{"compound": "formation of C* and N* from surface-bound CN on the (110) facet of Mo with preadsorbed O at an areal density of 10.7 nm⁻²", "system": "1.12 nm² surface supercell", "method": "harmonic transition-state theory on r²SCAN+rVV10//rev-vdW-DF2", "remark": "the same calculation in rev-vdW-DF2 missed its lab check on clean surfaces' barriers; the layer rearranges into a higher form than its reference, and a lower one may exist; the layer has a lower arrangement that the search missed; the barrier may be far too high, as the path may not begin at the reactant's lowest pose; the surface itself rearranges", "300 °C reverse rate constant per site at unit coverages, log10(k/s⁻¹)": -9.7}
{"compound": "aqueous SiH3-F + H2O reaction (Si-F cleavage)", "system": "model with 3 extra explicit waters, reacting associatively in pure water", "method": "DLPNO-CCSD(T)/CBS//B3LYP-D4 plus ωB97M-V/SMD solvation", "remark": "this method missed its lab check; the change with temperature is unreliable", "lg(k/s⁻¹) per bond from Eyring theory in pure H2O at 80 °C": -0.1, "lg(k/s⁻¹) per bond from Eyring theory in pure H2O at 160 °C": 0.9}
{"compound": "gas-phase ion-pair formation e⁻ + MoO(NMe2) → MoO⁺ + NMe2⁻ + e⁻", "method": "ωB97M-V//ωB97X-D3(BJ)", "remark": "not checked against measurements; a ground state's spin is unsure", "thermochemical threshold at 0 K [eV]": 10.63}
{"compound": "H/Si(100)-(2×1) (1 H per dimer atom) + HCl (0.8 nm⁻²)", "system": "recoil ejection of SiH2 from the surface, surface-normal impulse toward the vacuum on all of SiH2, linked to the slab by 2 Si–Si bonds, its Si located 1.78 Å below the uppermost atom, 1.18 nm² cell at 0 K", "method": "r²SCAN+rVV10 on r²SCAN geometries", "remark": "the same calculation in r2SCAN missed its lab check on differences between elements' cohesive energies", "rigid separation energy of neutral SiH2 from the surface (no atoms relaxed) [eV]": 5.17}
{"compound": "gaseous Hf(NMe2)3(NEtMe)", "system": "name: tris(dimethylamido)(ethylmethylamido)hafnium", "method": "ωB97M-V without VV10//ωB97X-D3(BJ)", "remark": "not checked against measurements", "mean static electronic polarisability [Å^3]": 29.0}
{"compound": "bilayer SnS2 in antiparallel alignment as it slides from the AbC AcB to the AbC BaC configuration", "system": "site order: bottom to top, uppercase = anion", "method": "r²SCAN+rVV10", "remark": "this method missed its lab check", "Frenkel–Kontorova width of a shear-type domain wall [nm]": 3.88}
{"compound": "Nb (niobium metal)", "space_group": "Im-3m", "system": "under (110)[1-11] shear, all other stress components relaxed", "method": "r²SCAN", "Nb–Nb distance for the most elongated Nb–Nb neighbor pair under 0% shear strain [Å]": 2.861, "Nb–Nb distance for the most elongated Nb–Nb neighbor pair under 1.4% shear strain [Å]": 2.881}
{"compound": "the aqueous cleavage of the Si-O bond of Si(OH)F2-OSiH3 (a cluster model of SiO2) by HF2⁻", "system": "2 further explicit waters, etchant at 1 mol/L, associative path", "method": "LC-ωPBE-D3(BJ)/SMD//B3LYP-D4", "remark": "this method missed its lab check; the change with temperature is unreliable", "log10 of the reaction rate per bond in 1/s from the Eyring equation at 80 °C with 1 M etchant": 6.0}
{"compound": "gas-phase dissociation BH2Et → BH2 + C2H5", "method": "ωB97M-V//ωB97X-D3(BJ)", "remark": "not checked against measurements", "dissociation energy at 0 K [eV]": 4.41}
{"compound": "reaction RuO4* → RuO3* + O* on Al-terminated RuAl(100) precovered with 2.8 CH3 per nm²", "system": "1.07 nm² surface supercell", "method": "rev-vdW-DF2", "remark": "this method missed its lab check on clean surfaces' barriers; the surface itself rearranges; the barrier may be too high, as the path starts above the reactants' lowest state", "forward barrier Ea,fwd, referenced to the adsorbed reactant [eV]": 0.94}
{"compound": "Br–Cd pair (neutral atoms, isolated)", "system": "head-on impact, CM-frame energies, lowest electronic state obtained", "method": "scalar-relativistic LDA", "remark": "not checked against measurements", "distance of closest approach at 1 eV [Å]": 1.913, "distance of closest approach at 3 eV [Å]": 1.819, "distance of closest approach at 10 eV [Å]": 1.635, "distance of closest approach at 30 eV [Å]": 1.408, "distance of closest approach at 100 eV [Å]": 1.136, "distance of closest approach at 300 eV [Å]": 0.904}
{"compound": "rutile (001) TiO2/GeO2 SL", "system": "3 and 3 cation planes in turn, stress-free, space group Amm2", "method": "DD-PBE0 on r²SCAN+rVV10 geometries", "remark": "not checked against measurements", "calculated energy band gap [eV]": 3.47}
{"compound": "GaAs (gallium(III) arsenide)", "system": "Mo at the Ga position, charge state +1, 2 unpaired electrons, free-carrier scattering neglected", "method": "r²SCAN + T-matrix and Boltzmann transport", "remark": "this method missed its lab check on dopants that give free carriers; the defect's scattering is probably a little low; leaves out scattering by the defect's spin or reorientation", "number density of defects degrading the 300 K lattice thermal conductivity by 10% [per cm³]": 3.1e+19, "number density of defects degrading the 300 K lattice thermal conductivity by 50% [per cm³]": 4.4e+20}
{"compound": "a-MoO3 surface (4.1 OH nm⁻²) representing the native oxide of molybdenum", "system": "reaction O-H* + Hf(NMe2)4 → O-Hf(NMe2)3* + HNMe2 (Hf(NMe2)4 = tetrakis(dimethylamido)hafnium) at a full inhibitor layer of acetic acid (bound by AcOH + OH* → C2H3O2* + H2O; 4.1 per nm²), less one molecule per cell,, 1.46 nm² surface unit cell, gas-phase pressure of 10 Pa", "method": "transition-state theory on optB88-vdW//r²SCAN+rVV10", "remark": "not checked against measurements; a structure isn't fully relaxed; from a constrained structure, not a true saddle; its electronic state is in doubt; one patch of a glass that a learned potential made; the reference layer relaxed to a lower form; the true top may be higher; with estimated vibrations", "log10 of the net rate per site in s⁻¹ at 150 °C, ignoring competing reactions": 4.1, "log10 of the net rate per site in s⁻¹ at 250 °C, ignoring competing reactions": 4.1, "log10 of the net rate per site in s⁻¹ at 350 °C, ignoring competing reactions": 4.0}
{"compound": "clean TiN(100)", "system": "reaction [C5H4N]* + Ru(EtCp)(dmpd) → dmpd* + [C5H4N]Ru(EtCp)* (Ru(EtCp)(dmpd) = (2,4-dimethylpentadienyl)(ethylcyclopentadienyl)ruthenium) at a full inhibitor layer of pyridine (bound by pyridine → C5H4N* + ½ H2; 4.5 per nm²), less one molecule per cell,, 1.78 nm² surface unit cell, gas-phase pressure of 10 Pa", "method": "transition-state theory on rev-vdW-DF2//r²SCAN+rVV10", "remark": "not checked against measurements; a structure isn't fully relaxed; from a constrained structure, not a true saddle; its electronic state is in doubt; the final products' energy is unknown; with estimated vibrations", "log10 of the net rate per site in s⁻¹ at 150 °C, ignoring competing reactions": -77.1, "log10 of the net rate per site in s⁻¹ at 250 °C, ignoring competing reactions": -62.6, "log10 of the net rate per site in s⁻¹ at 350 °C, ignoring competing reactions": -52.8}
{"compound": "hydroxylated monoclinic ZrO2(-111) surface (4.5 bridging OH/nm²)", "system": "surface Zr atom (bonded to 6 O, and to N of the adsorbate; 1.3 Å below the adsorbate-free surface's top heavy atom) beside intact adsorbed SiMe2(NMe2)2, at a coverage of 0.75/nm²", "method": "r²SCAN ΔSCF on r²SCAN+rVV10 geometries", "remark": "its lab check passed, but had no case like this; a bond of the surface opens; less sure for a transition metal in a compound", "Zr 3d5/2 core-level shift with respect to the substrate line [eV]": 0.20, "Zr 3d5/2 initial-state shift vs. the substrate line [eV]": 0.22, "core-hole screening contribution to the Zr 3d5/2 BE shift relative to the substrate signal [eV]": -0.02}